Computed values

AlP0.125Sb0.875/Zn0.875Mg0.125Te on InAs(110) by HSE06 with spin–orbit coupling (remark: this method failed a lab check: barrier for electrons) → Ec(Zn₀.₈₇₅Mg₀.₁₂₅Te) - Ec(AlP₀.₁₂₅Sb₀.₈₇₅) 0.152 eV
ZnMgS (Zn content 18.75%)/MgSSe (Se content 31.25%) heterojunction, strained to ZnSe (110) by HSE06 with spin–orbit coupling → Ec(MgS₀.₆₈₇₅Se₀.₃₁₂₅) - Ec(Zn₀.₁₈₇₅Mg₀.₈₁₂₅S) 0.126 eV, Ev(Zn₀.₁₈₇₅Mg₀.₈₁₂₅S) - Ev(MgS₀.₆₈₇₅Se₀.₃₁₂₅) -0.250 eV, calculated band gap of Zn₀.₁₈₇₅Mg₀.₈₁₂₅S 4.116 eV, calculated band gap of MgS₀.₆₈₇₅Se₀.₃₁₂₅ 3.992 eV
Al₀.₉₃₇₅Ga₀.₀₆₂₅As₀.₉₃₇₅P₀.₀₆₂₅/Al₀.₆₈₇₅Ga₀.₃₁₂₅As₀.₉₃₇₅P₀.₀₆₂₅ heterojunction, strained to GaAs (001) by HSE06 with spin–orbit coupling → Ec(Al₀.₆₈₇₅Ga₀.₃₁₂₅As₀.₉₃₇₅P₀.₀₆₂₅) - Ec(Al₀.₉₃₇₅Ga₀.₀₆₂₅As₀.₉₃₇₅P₀.₀₆₂₅) 0.126 eV, Ev(Al₀.₉₃₇₅Ga₀.₀₆₂₅As₀.₉₃₇₅P₀.₀₆₂₅) - Ev(Al₀.₆₈₇₅Ga₀.₃₁₂₅As₀.₉₃₇₅P₀.₀₆₂₅) -0.152 eV, calculated band gap of Al₀.₉₃₇₅Ga₀.₀₆₂₅As₀.₉₃₇₅P₀.₀₆₂₅ 1.983 eV, calculated band gap of Al₀.₆₈₇₅Ga₀.₃₁₂₅As₀.₉₃₇₅P₀.₀₆₂₅ 1.957 eV
GaAs/Al0.625Ga0.375As0.6875P0.3125 on AlAs(001) by HSE06 with spin–orbit coupling → Ec(Al₀.₆₂₅Ga₀.₃₇₅As₀.₆₈₇₅P₀.₃₁₂₅) - Ec(GaAs) 0.155 eV, Ev(GaAs) - Ev(Al₀.₆₂₅Ga₀.₃₇₅As₀.₆₈₇₅P₀.₃₁₂₅) 0.453 eV, calculated band gap of GaAs 1.271 eV, calculated band gap of Al₀.₆₂₅Ga₀.₃₇₅As₀.₆₈₇₅P₀.₃₁₂₅ 1.880 eV
GaAs/In₀.₀₆₂₅Ga₀.₉₃₇₅As₀.₈₇₅Sb₀.₁₂₅ heterojunction, strained to GaAs (110) by HSE06 with spin–orbit coupling → Ec(In₀.₀₆₂₅Ga₀.₉₃₇₅As₀.₈₇₅Sb₀.₁₂₅) - Ec(GaAs) -0.053 eV, Ev(GaAs) - Ev(In₀.₀₆₂₅Ga₀.₉₃₇₅As₀.₈₇₅Sb₀.₁₂₅) -0.261 eV, calculated band gap of GaAs 1.304 eV, calculated band gap of In₀.₀₆₂₅Ga₀.₉₃₇₅As₀.₈₇₅Sb₀.₁₂₅ 0.991 eV
AlGaAs (Al content 37.5%)/InGaP (In content 31.25%) heterojunction, strained to GaAs (001) by HSE06 with spin–orbit coupling → Ec(In₀.₃₁₂₅Ga₀.₆₈₇₅P) - Ec(Al₀.₃₇₅Ga₀.₆₂₅As) -0.046 eV, Ev(Al₀.₃₇₅Ga₀.₆₂₅As) - Ev(In₀.₃₁₂₅Ga₀.₆₈₇₅P) 0.194 eV, calculated band gap of Al₀.₃₇₅Ga₀.₆₂₅As 1.812 eV, calculated band gap of In₀.₃₁₂₅Ga₀.₆₈₇₅P 1.960 eV
ZnTe/CdMgSe (Cd content 56.25%) heterojunction, strained to ZnTe (001) by HSE06 with spin–orbit coupling → Ec(Cd₀.₅₆₂₅Mg₀.₄₃₇₅Se) - Ec(ZnTe) -0.942 eV, Ev(ZnTe) - Ev(Cd₀.₅₆₂₅Mg₀.₄₃₇₅Se) 1.137 eV, calculated band gap of ZnTe 1.989 eV, calculated band gap of Cd₀.₅₆₂₅Mg₀.₄₃₇₅Se 2.183 eV
AgNbO3/CaZrO3 on CaZrO3(001) by a dielectric-dependent hybrid with spin–orbit coupling (remark: this method failed a lab check: barrier for electrons) → Ec(CaZrO₃) - Ec(AgNbO₃) 2.616 eV
Al₀.₁₈₇₅Ga₀.₈₁₂₅As₀.₂₅Sb₀.₇₅/Al₀.₅Ga₀.₅As₀.₈₁₂₅Sb₀.₁₈₇₅ heterojunction, strained to InP (001) by HSE06 with spin–orbit coupling → Ec(Al₀.₅Ga₀.₅As₀.₈₁₂₅Sb₀.₁₈₇₅) - Ec(Al₀.₁₈₇₅Ga₀.₈₁₂₅As₀.₂₅Sb₀.₇₅) -0.082 eV, Ev(Al₀.₁₈₇₅Ga₀.₈₁₂₅As₀.₂₅Sb₀.₇₅) - Ev(Al₀.₅Ga₀.₅As₀.₈₁₂₅Sb₀.₁₈₇₅) 0.537 eV, calculated band gap of Al₀.₁₈₇₅Ga₀.₈₁₂₅As₀.₂₅Sb₀.₇₅ 0.905 eV, calculated band gap of Al₀.₅Ga₀.₅As₀.₈₁₂₅Sb₀.₁₈₇₅ 1.360 eV
GaP/GaAs0.8125P0.1875 on GaP(001) by HSE06 with spin–orbit coupling → Ec(GaAs₀.₈₁₂₅P₀.₁₈₇₅) - Ec(GaP) -0.008 eV, Ev(GaP) - Ev(GaAs₀.₈₁₂₅P₀.₁₈₇₅) -0.613 eV, calculated band gap of GaP 2.218 eV, calculated band gap of GaAs₀.₈₁₂₅P₀.₁₈₇₅ 1.597 eV
Al₀.₉₃₇₅Ga₀.₀₆₂₅As₀.₄₃₇₅Sb₀.₅₆₂₅/In₀.₆₈₇₅Al₀.₁₈₇₅Ga₀.₁₂₅As heterojunction, strained to InP (001) by HSE06 with spin–orbit coupling → Ec(In₀.₆₈₇₅Al₀.₁₈₇₅Ga₀.₁₂₅As) - Ec(Al₀.₉₃₇₅Ga₀.₀₆₂₅As₀.₄₃₇₅Sb₀.₅₆₂₅) -0.825 eV, Ev(Al₀.₉₃₇₅Ga₀.₀₆₂₅As₀.₄₃₇₅Sb₀.₅₆₂₅) - Ev(In₀.₆₈₇₅Al₀.₁₈₇₅Ga₀.₁₂₅As) 0.137 eV, calculated band gap of Al₀.₉₃₇₅Ga₀.₀₆₂₅As₀.₄₃₇₅Sb₀.₅₆₂₅ 1.483 eV, calculated band gap of In₀.₆₈₇₅Al₀.₁₈₇₅Ga₀.₁₂₅As 0.794 eV
Ge/SiGe (Ge content 43.75%) heterojunction, strained to Ge (110) by HSE06 with spin–orbit coupling → Ec(Si₀.₅₆₂₅Ge₀.₄₃₇₅) - Ec(Ge) -0.186 eV, Ev(Ge) - Ev(Si₀.₅₆₂₅Ge₀.₄₃₇₅) 0.345 eV, calculated band gap of Ge 0.716 eV, calculated band gap of Si₀.₅₆₂₅Ge₀.₄₃₇₅ 0.875 eV
In₀.₇₅Al₀.₁₈₇₅Ga₀.₀₆₂₅As/InAlSb (In content 6.25%) heterojunction, strained to AlAs₀.₁₂₅Sb₀.₈₇₅ (001) by HSE06 with spin–orbit coupling → Ec(In₀.₀₆₂₅Al₀.₉₃₇₅Sb) - Ec(In₀.₇₅Al₀.₁₈₇₅Ga₀.₀₆₂₅As) 1.161 eV, Ev(In₀.₇₅Al₀.₁₈₇₅Ga₀.₀₆₂₅As) - Ev(In₀.₀₆₂₅Al₀.₉₃₇₅Sb) -0.299 eV, calculated band gap of In₀.₇₅Al₀.₁₈₇₅Ga₀.₀₆₂₅As 0.529 eV, calculated band gap of In₀.₀₆₂₅Al₀.₉₃₇₅Sb 1.391 eV
InAlN (In content 12.5%)/AlGaN (Al content 25%) heterojunction, strained to ZnO (0001) by HSE06 with spin–orbit coupling → Ec(Al₀.₂₅Ga₀.₇₅N) - Ec(In₀.₁₂₅Al₀.₈₇₅N) -0.404 eV, calculated band gap of In₀.₁₂₅Al₀.₈₇₅N 4.152 eV, calculated band gap of Al₀.₂₅Ga₀.₇₅N 3.445 eV
CdMgS (Cd content 25%)/ZnSeTe (Te content 25%) heterojunction, strained to ZnSe (001) by HSE06 with spin–orbit coupling → Ec(ZnSe₀.₇₅Te₀.₂₅) - Ec(Cd₀.₂₅Mg₀.₇₅S) -0.018 eV, Ev(Cd₀.₂₅Mg₀.₇₅S) - Ev(ZnSe₀.₇₅Te₀.₂₅) -1.754 eV, calculated band gap of Cd₀.₂₅Mg₀.₇₅S 3.704 eV, calculated band gap of ZnSe₀.₇₅Te₀.₂₅ 1.931 eV
AlGaN (Al content 81.25%)/In₀.₃₁₂₅Al₀.₄₃₇₅Ga₀.₂₅N heterojunction, strained to GaN (0001) by HSE06 with spin–orbit coupling → Ec(In₀.₃₁₂₅Al₀.₄₃₇₅Ga₀.₂₅N) - Ec(Al₀.₈₁₂₅Ga₀.₁₈₇₅N) -1.366 eV, calculated band gap of Al₀.₈₁₂₅Ga₀.₁₈₇₅N 4.669 eV, calculated band gap of In₀.₃₁₂₅Al₀.₄₃₇₅Ga₀.₂₅N 2.752 eV
β-Al0.75Ga1.25O3/β-AlIn0.25Ga0.75O3 on β-Al0.75Ga1.25O3(010) by a dielectric-dependent hybrid with spin–orbit coupling → Ec(β-AlIn₀.₂₅Ga₀.₇₅O₃) - Ec(β-Al₀.₇₅Ga₁.₂₅O₃) -0.194 eV, calculated band gap of β-Al₀.₇₅Ga₁.₂₅O₃ 5.973 eV, calculated band gap of β-AlIn₀.₂₅Ga₀.₇₅O₃ 5.870 eV
Ge/SiGe (Ge content 75%) heterojunction, strained to Ge (110) by HSE06 with spin–orbit coupling → Ec(Si₀.₂₅Ge₀.₇₅) - Ec(Ge) -0.031 eV, Ev(Ge) - Ev(Si₀.₂₅Ge₀.₇₅) 0.165 eV, calculated band gap of Ge 0.716 eV, calculated band gap of Si₀.₂₅Ge₀.₇₅ 0.850 eV
InPSb (Sb content 25%)/CdSSe (Se content 37.5%) heterojunction, strained to CdS₀.₃₁₂₅Se₀.₆₈₇₅ (110) by HSE06 with spin–orbit coupling (remark: this method failed a lab check: barrier for electrons) → Ec(CdS₀.₆₂₅Se₀.₃₇₅) - Ec(InP₀.₇₅Sb₀.₂₅) -0.123 eV
In₀.₅Ga₀.₅As₀.₂₅P₀.₇₅/GaAsP (P content 37.5%) heterojunction, strained to GaAs (110) by HSE06 with spin–orbit coupling → Ec(GaAs₀.₆₂₅P₀.₃₇₅) - Ec(In₀.₅Ga₀.₅As₀.₂₅P₀.₇₅) 0.044 eV, Ev(In₀.₅Ga₀.₅As₀.₂₅P₀.₇₅) - Ev(GaAs₀.₆₂₅P₀.₃₇₅) -0.144 eV, calculated band gap of In₀.₅Ga₀.₅As₀.₂₅P₀.₇₅ 1.648 eV, calculated band gap of GaAs₀.₆₂₅P₀.₃₇₅ 1.548 eV
InGaSb (In content 50%)/In₀.₃₇₅Al₀.₁₈₇₅Ga₀.₄₃₇₅Sb heterojunction, strained to InAs₀.₈₁₂₅Sb₀.₁₈₇₅ (110) by HSE06 with spin–orbit coupling → Ec(In₀.₃₇₅Al₀.₁₈₇₅Ga₀.₄₃₇₅Sb) - Ec(In₀.₅Ga₀.₅Sb) 0.171 eV, Ev(In₀.₅Ga₀.₅Sb) - Ev(In₀.₃₇₅Al₀.₁₈₇₅Ga₀.₄₃₇₅Sb) 0.094 eV, calculated band gap of In₀.₅Ga₀.₅Sb 0.359 eV, calculated band gap of In₀.₃₇₅Al₀.₁₈₇₅Ga₀.₄₃₇₅Sb 0.624 eV
In₀.₃₇₅Al₀.₆₂₅P₀.₇₅Sb₀.₂₅/GaAs heterojunction, strained to GaAs (110) by HSE06 with spin–orbit coupling → Ec(GaAs) - Ec(In₀.₃₇₅Al₀.₆₂₅P₀.₇₅Sb₀.₂₅) 0.024 eV, Ev(In₀.₃₇₅Al₀.₆₂₅P₀.₇₅Sb₀.₂₅) - Ev(GaAs) 0.015 eV, calculated band gap of In₀.₃₇₅Al₀.₆₂₅P₀.₇₅Sb₀.₂₅ 1.266 eV, calculated band gap of GaAs 1.304 eV
Al0.625Ga0.375As/In0.9375Al0.0625P on GaAs(001) by HSE06 with spin–orbit coupling → Ec(In₀.₉₃₇₅Al₀.₀₆₂₅P) - Ec(Al₀.₆₂₅Ga₀.₃₇₅As) -0.406 eV, Ev(Al₀.₆₂₅Ga₀.₃₇₅As) - Ev(In₀.₉₃₇₅Al₀.₀₆₂₅P) 0.027 eV, calculated band gap of Al₀.₆₂₅Ga₀.₃₇₅As 1.955 eV, calculated band gap of In₀.₉₃₇₅Al₀.₀₆₂₅P 1.576 eV
ZnSTe (Te content 87.5%)/GaPSb (Sb content 68.75%) heterojunction, strained to InP (110) by HSE06 with spin–orbit coupling (remark: this method failed a lab check: barrier for electrons) → Ec(GaP₀.₃₁₂₅Sb₀.₆₈₇₅) - Ec(ZnS₀.₁₂₅Te₀.₈₇₅) -0.505 eV
Al₀.₁₈₇₅Ga₀.₈₁₂₅As₀.₀₆₂₅Sb₀.₉₃₇₅/AlGaSb (Al content 56.25%) heterojunction, strained to InAs (110) by HSE06 with spin–orbit coupling → Ec(Al₀.₅₆₂₅Ga₀.₄₃₇₅Sb) - Ec(Al₀.₁₈₇₅Ga₀.₈₁₂₅As₀.₀₆₂₅Sb₀.₉₃₇₅) 0.281 eV, Ev(Al₀.₁₈₇₅Ga₀.₈₁₂₅As₀.₀₆₂₅Sb₀.₉₃₇₅) - Ev(Al₀.₅₆₂₅Ga₀.₄₃₇₅Sb) 0.103 eV, calculated band gap of Al₀.₁₈₇₅Ga₀.₈₁₂₅As₀.₀₆₂₅Sb₀.₉₃₇₅ 0.778 eV, calculated band gap of Al₀.₅₆₂₅Ga₀.₄₃₇₅Sb 1.162 eV
In₀.₀₆₂₅Al₀.₉₃₇₅As₀.₂₅Sb₀.₇₅/Al₀.₁₂₅Ga₀.₈₇₅As₀.₁₈₇₅Sb₀.₈₁₂₅ heterojunction, strained to InAs (001) by HSE06 with spin–orbit coupling → Ec(Al₀.₁₂₅Ga₀.₈₇₅As₀.₁₈₇₅Sb₀.₈₁₂₅) - Ec(In₀.₀₆₂₅Al₀.₉₃₇₅As₀.₂₅Sb₀.₇₅) -0.472 eV, Ev(In₀.₀₆₂₅Al₀.₉₃₇₅As₀.₂₅Sb₀.₇₅) - Ev(Al₀.₁₂₅Ga₀.₈₇₅As₀.₁₈₇₅Sb₀.₈₁₂₅) -0.397 eV, calculated band gap of In₀.₀₆₂₅Al₀.₉₃₇₅As₀.₂₅Sb₀.₇₅ 1.459 eV, calculated band gap of Al₀.₁₂₅Ga₀.₈₇₅As₀.₁₈₇₅Sb₀.₈₁₂₅ 0.590 eV
β-(Al₀.₁₂₅Ga₀.₈₇₅)₂O₃/β-(In₀.₁₂₅Ga₀.₈₇₅)₂O₃ heterojunction, strained to β-Ga₂O₃ (010) by a dielectric-dependent hybrid with spin–orbit coupling → Ec(β-(In0.125Ga0.875)2O3) - Ec(β-(Al0.125Ga0.875)2O3) -0.458 eV, calculated band gap of β-(Al0.125Ga0.875)2O3 5.240 eV, calculated band gap of β-(In0.125Ga0.875)2O3 4.846 eV
CdSeTe (Te content 81.25%)/Zn₀.₀₆₂₅Cd₀.₅Mg₀.₄₃₇₅Te heterojunction, strained to CdTe (001) by HSE06 with spin–orbit coupling → Ec(Zn₀.₀₆₂₅Cd₀.₅Mg₀.₄₃₇₅Te) - Ec(CdSe₀.₁₈₇₅Te₀.₈₁₂₅) 0.583 eV, Ev(CdSe₀.₁₈₇₅Te₀.₈₁₂₅) - Ev(Zn₀.₀₆₂₅Cd₀.₅Mg₀.₄₃₇₅Te) 0.212 eV, calculated band gap of CdSe₀.₁₈₇₅Te₀.₈₁₂₅ 1.128 eV, calculated band gap of Zn₀.₀₆₂₅Cd₀.₅Mg₀.₄₃₇₅Te 1.923 eV
AlGaAs (Al content 93.75%)/SiGe (Ge content 87.5%) heterojunction, strained to GaAs (110) by HSE06 with spin–orbit coupling (remark: this method failed a lab check: barrier for electrons) → Ec(Si₀.₁₂₅Ge₀.₈₇₅) - Ec(Al₀.₉₃₇₅Ga₀.₀₆₂₅As) -0.069 eV
InAlP (In content 75%)/AlGaAs (Al content 12.5%) heterojunction, strained to GaAs (001) by HSE06 with spin–orbit coupling → Ec(Al₀.₁₂₅Ga₀.₈₇₅As) - Ec(In₀.₇₅Al₀.₂₅P) -0.123 eV, Ev(In₀.₇₅Al₀.₂₅P) - Ev(Al₀.₁₂₅Ga₀.₈₇₅As) -0.440 eV, calculated band gap of In₀.₇₅Al₀.₂₅P 2.002 eV, calculated band gap of Al₀.₁₂₅Ga₀.₈₇₅As 1.439 eV
HgZnSe (Hg content 6.25%)/ZnCdS (Zn content 37.5%) heterojunction, strained to GaAs (001) by HSE06 with spin–orbit coupling → Ec(Zn₀.₃₇₅Cd₀.₆₂₅S) - Ec(Hg₀.₀₆₂₅Zn₀.₉₃₇₅Se) -0.330 eV, Ev(Hg₀.₀₆₂₅Zn₀.₉₃₇₅Se) - Ev(Zn₀.₃₇₅Cd₀.₆₂₅S) 0.687 eV, calculated band gap of Hg₀.₀₆₂₅Zn₀.₉₃₇₅Se 2.073 eV, calculated band gap of Zn₀.₃₇₅Cd₀.₆₂₅S 2.430 eV
Hg₀.₁₂₅Zn₀.₅Mg₀.₃₇₅S₀.₆₈₇₅Se₀.₃₁₂₅/ZnSSe (Se content 87.5%) heterojunction, strained to GaAs (001) by HSE06 with spin–orbit coupling → Ec(ZnS₀.₁₂₅Se₀.₈₇₅) - Ec(Hg₀.₁₂₅Zn₀.₅Mg₀.₃₇₅S₀.₆₈₇₅Se₀.₃₁₂₅) 0.249 eV, Ev(Hg₀.₁₂₅Zn₀.₅Mg₀.₃₇₅S₀.₆₈₇₅Se₀.₃₁₂₅) - Ev(ZnS₀.₁₂₅Se₀.₈₇₅) -0.527 eV, calculated band gap of Hg₀.₁₂₅Zn₀.₅Mg₀.₃₇₅S₀.₆₈₇₅Se₀.₃₁₂₅ 2.640 eV, calculated band gap of ZnS₀.₁₂₅Se₀.₈₇₅ 2.362 eV